NiPt (R-3m, rhombohedral)
functional: LDA (VWN)
remark: doubtful: it includes the strain energy of another functional's geometry
energy relative to the P2 phase: 11.60 meV atom⁻¹